Simulation summary

Formula  Symmetry  System  Functional  Remark  Result
SrPbCr2O8  I-4m2  -  DFT (r2SCAN)  -  atomic volume 15.5 A^3/atom
B2 IrAl  Pm-3m  -  GW (G0W0@PBE)  -  computed E_gap 0.00 eV
PbMnC2O6  R-3m  -  SevenNet-l3i5 (machine-learned potential)  -  elastic constant C11 138.7 GPa; elastic constant C12 75.42 GPa; elastic constant C13 44.34 GPa; elastic constant C33 86.82 GPa; elastic constant C44 -4.59 GPa
Mg2ZnAl  P1  -  r2SCAN-L  -  density of states N(E) averaged over approximately E_F ± 0.4 eV 0.333 states/eV per atom
lead pyrophosphate  C2/m  -  DFT (r2SCAN)  -  ΔE_f -2.14 eV atom⁻¹
SrMgZnF6  P312  +1% (0001) biaxial strain  AM05  -  computed E_gap 5.39 eV
Co2Rh3Pt2  C2/m  -  DFT-PBEsol  -  density of states N(E) averaged over approximately E_F ± 0.2 eV 1.304 states/eV per atom; spin polarisation near the Fermi level -8.80 %; maximum local spin moment 1.857 μ_B
Zr7TaSi8  Cm  -  PET-OMAD-S (machine-learned potential)  -  lowest zone-center optical phonon frequency (negative if imaginary) 98.90 cm⁻¹
Sn8TeSe7  Cm  -  r2SCAN+rVV10  doubtful  CBM effective mass 0.24 mₑ
fergusonite LuNbO4  C2/c  -  hybrid DFT (HSE06)  -  computed E_gap 5.30 eV
Ta5Rh4Co  P4/mmm  -  rMS-RPBEl  doubtful: it includes the strain energy of another functional's geometry  ΔE_f -0.42 eV atom⁻¹
A15 Cr3Ge  -  -1% uniaxial strain parallel to [111]  MACE-MPA-0 (machine-learned potential)  -  atomic volume 12.0 A^3/atom
CsRbLa2O4  P-6m2  -  hybrid DFT (HSE06)  -  computed minimum vertical band gap 4.489 eV; median photon energy of the optical transitions 10.46 eV
Al4Te2SeS  R3m  -  rVV10  -  elastic constant C13 12.64 GPa; elastic constant C33 35.24 GPa; elastic constant C44 9.30 GPa; Hill-averaged Poisson ratio 0.261
NbAl6  C2/m  +1.6% uniaxial strain along [001]  hybrid DFT (HSE06)  -  computed E_gap 0.00 eV
Mg8TiSi3O16  Pm  -  hybrid DFT (HSE06)  -  computed E_gap 6.47 eV
MgCoPd2B  P4/mmm  -  BEEF-vdW  -  atomic volume 13.6 A^3/atom
HfMo4N4  I4/m  -  DFT (r2SCAN)  -  ρ_calc 10.30 g cm⁻³; ⟨d_NN⟩ 2.164 Å; lattice parameter a 6.823 Å; lattice constant c 4.281 Å; average of the 5 shortest interatomic distances from the Mo site 2.190 Å
Co3Ni  P4/mmm  -  DFT (LDA)  -  ΔE_f 0.01 eV atom⁻¹
LaErLi2Si2  P-3m1  -  DFT (r2SCAN)  -  ΔE_f -0.68 eV atom⁻¹
Ru2PO5  I41/amd  -  CHGNet 0.3.0 (machine-learned potential)  -  atomic volume 11.6 A^3/atom
copper metavanadate  P-1  -1.6% (001) biaxial strain  PBEsol+U  -  computed E_gap 1.76 eV
Ti3MoCo2Si2Ge  Ima2  -  DFT (r2SCAN)  -  density of states N(E) averaged over approximately E_F ± 0.4 eV 0.538 states/eV per atom; total energy with respect to the Pm-ordered phase 2.217 meV per atom
In2TeS  P4/mmm  -  DFT-PBEsol  -  density of states N(E) averaged over approximately E_F ± 0.2 eV 0.368 states/eV per atom; ⟨v_F⟩ 9.023 10⁵ m/s
ZrPtAl  P-62m  -  DFT-PBEsol  -  lattice parameter a 7.026 Å; lattice constant c 3.675 Å; ρ_calc 9.934 g cm⁻³; ⟨d_NN⟩ 2.672 Å
zinc aluminate spinel  Fd-3m  +0.5% uniaxial strain parallel to [110]  PET-OMat-S (machine-learned potential)  -  ΔE vs. the undeformed cell 0.204 meV per atom; uniaxial stress (tension positive) 1.364 GPa
HfNbCrN3  C2/c  -  MS-PBEl  -  net magnetic moment μ 0.48 μB per atom
Sn3PtS2Se6  P2/m  -  TASK  -  m_h* (harmonic average over directions) 0.552 mₑ
Ba2CoPtN  P4/mmm  -  PET-OMat-S (machine-learned potential)  not the ground state  ΔE_f -0.48 eV atom⁻¹
MgNi2Ga  Pm-3m  -  MACE-MPA-0 (machine-learned potential)  -  ΔE_f -0.33 eV atom⁻¹
MnZn6  Cmmm  -  DFT (r2SCAN)  -  net magnetic moment μ 0.45 μB per atom
C6H9N3S2  P21  -  HSE06+D3  -  atomic volume 11.9 A^3/atom